Simulation summary

Within r2SCAN, the (11-20) surface of KYS2 in R-3m (8.1 Å film) is found to have a surface energy of 0.74 J/m2.
Within PET-MAD-S 1.6 (machine-learned potential), the (110) surface of β-HgS in F-43m (12.5 Å film) is found to have a surface energy of 0.23 J/m2.